Simulation summary

r2SCAN+U run on tetragonal VFeSbO₆ (space group P4₂nm, tetragonal) finished: energy above the convex hull = 0.0 meV per atom, density = 5.63 g/cm^3, formation enthalpy with spin-orbit coupling = -1.952 eV/atom
r2SCAN meta-GGA run on rhombohedral Sn₃PO₄F₃ (space group R3, rhombohedral) finished: ε(0) = 15.9